We ran scalar-relativistic Hartree-Fock on the Se + Rb system (two neutral atoms in free space) (lowest-energy electronic solution found, vs. two non-interacting atoms) (remark: not checked against measurements) and found that its energy relative to the separated atoms at R = 0.7 Å is 635.2 eV, its energy relative to the separated atoms at R = 0.8 Å is 388.3 eV, its energy relative to the separated atoms at R = 0.9 Å is 252.1 eV, its energy relative to the separated atoms at R = 1 Å is 169.6 eV, its energy relative to the separated atoms at R = 1.1 Å is 115.3 eV and its energy relative to the separated atoms at R = 1.2 Å is 78.63 eV.
When the Ne + Hf system (two neutral atoms in free space) (lowest-energy electronic solution found, vs. two non-interacting atoms) is calculated with scalar-relativistic ωB97M-V (remark: not checked against measurements; lacks spin-orbit coupling, which matters here), the energy relative to the separated atoms at R = 1.4 Å is 13.47 eV, the energy relative to the separated atoms at R = 1.5 Å is 8.784 eV, the energy relative to the separated atoms at R = 1.6 Å is 5.822 eV, the energy relative to the separated atoms at R = 1.8 Å is 2.674 eV, the energy relative to the separated atoms at R = 2 Å is 1.316 eV and the energy relative to the separated atoms at R = 2.2 Å is 0.733 eV.